Calculated properties

the aqueous cleavage of the Hf-O bond of Hf(OH)3-OZr(OH)3 (a cluster model of doped or mixed HfO2) by acid hydrolysis with H3O⁺ (3 further explicit waters, etchant at 1 mol/L, hydrolysis) was studied in ωB97M-V/SMD//B3LYP-D4 (remark: this method missed its lab check; a lower path may exist; the metal has fewer neighbors than in many solids, so may react far more easily than its film; the metal may hold too few waters; ωB97M-V's barriers on metals are below measured ones; forms with a further bridge, which can be much lower, were left out), where its gas-phase ΔEel part of the activation Gibbs energy at 25 °C equals 49.6 kJ/mol, its contribution of implicit solvation to the free energy of activation at 25 °C equals 10.6 kJ/mol, its vibrational zero-point term in the activation Gibbs energy at T = 25 °C equals 1.2 kJ/mol, its finite-temperature enthalpy correction to the Gibbs free energy barrier (without ZPVE) at 25 °C equals -5.8 kJ/mol and its ΔG‡ − ΔH‡ at 25 °C (entropic term, −TΔS‡) equals 12.1 kJ/mol. Within r²SCAN+rVV10, polar orthorhombic (Pca21) HfO2 with Y on 12.5% of the cation sites and compensating vacancies on 3.12% of the O sites (clamped to the polar phase's (111) plane at -2% biaxial strain, in its own lowest orientation, one quasi-random Hf28Y4O62 cell) (remark: not checked against measurements) is found to have a min(apc, bpc, cpc) of 5.045 Å, an intermediate edge length of the pseudocubic cell of 5.080 Å and a largest pseudocubic lattice parameter of 5.196 Å. the reaction Si3H8* → SiH3SiH2SiH2* + H* on Co/Si-terminated CoSi(100) precovered with 0.6 iPr-dad per nm² (1.56 nm² cell, iPr-dad: 1,4-diisopropyl-1,4-diazabutadiene) was studied in harmonic transition-state theory on r²SCAN+rVV10//rev-vdW-DF2 (remark: the same calculation in rev-vdW-DF2 missed its lab check on clean surfaces' barriers; an adsorbed state may be short-lived; the slab's lower magnetic state isn't used), where its log10 kb (s⁻¹ per site, unit coverages) at 300 °C equals 3.7. Within DD-PBE0 on HSE06 geometries, Fe on Ga's site next to Zn on Ga's site in wurtzite GaN in P63mc (charge -1, spin 5/2, about Cs symmetry, nucleus: Ga with 4 N at 1.91 to 1.96 Å, 3.16 Å from the atom with the most spin, mean of 2 alike) (remark: the isotropic part lacks core polarization) is found to have a ⁶⁹Ga isotropic hyperfine coupling of 9.68 MHz and a Ga-69 dipolar hyperfine constant A_dip (A∥ = A_iso + 2A_dip) of 1.40 MHz.